Calculated properties

| Compound | Space group | Case | Method | Remark | Single-axis r.m.s. vibration amplitude of lithium at 298 K calculated with the PBEsol functional [Å] |
|---|---|---|---|---|---|
| LiCe4S5 | I4/m | element: Li | PBEsol, harmonic | relaxed again to a volume 9% smaller than its try's | 0.208 |